Computed values

Q: What does optB88-vdW give for CaLa2Ir (R-3m)?
A: The electronic DOS in a window of about ±0.2 eV centered on the Fermi energy is 1.036 states/eV per atom and the mean Fermi speed is 2.879 10⁵ m/s.

Q: What does r²SCAN+SOC give for TiCu3 (P6_3/mmc)?
A: The calculated band gap is 0.00 eV.